Calculations on P1 S1 Sb2 Sr6 in P2₁/c with r²SCAN+rVV10 yield a field gradient Vzz (S) of -2.05 ×10²¹ V/m², a field gradient's asymmetry (S) of 0.84, a quadrupole coupling size (S) of 3.44 MHz and a highest NQR line (S) of 1.91 MHz.